{"formula": "TaNb3C2P2", "sg": "P3m1", "xc": "DFT (r2SCAN)", "average volume per atom [Å³/atom]": 13.6}
{"formula": "IrRe3", "sg": "No. 221", "xc": "DFT (r2SCAN)", "average volume per atom [Å³/atom]": 14.5}